{"formula": "AgBSe2", "sg": "P-1", "case": "isolated sheet, 2 layers", "xc": "r2SCAN+rVV10", "CBM effective mass [m_0]": 0.44}